TM run on (110)-oriented Sr2AgBi surface (Fm-3m), slab thickness = 14.0 Å (remark: doubtful: it includes the strain energy of another functional's geometry) finished: surface energy = 0.63 J/m²